Simulation summary

A Pd interstitial in normal spinel Al2MgO4 was studied in DD-RSH-CAM, where its Pd–O nearest-neighbour bond length for charge +3 equals 1.96 Å, its Pd–O nearest-neighbour bond length for charge +2 equals 2.04 Å, its Pd–O nearest-neighbour bond length for charge +1 equals 1.88 Å, its Pd–O nearest-neighbour bond length for charge 0 equals 1.90 Å and its Pd–O nearest-neighbour bond length for charge -2 equals 2.22 Å.
Within DD-RSH-CAM, Pd replacing La in C-type La2O3 (site 8a, first coordination shell 6 × O, average site–O distance 2.45 Å) (remark: this charge state isn't settled) is found to have a Pd–O nearest-neighbour bond length for charge +4 of 1.95 Å and a displacement of Pd from the lattice site in charge state +4 of 0.40 Å.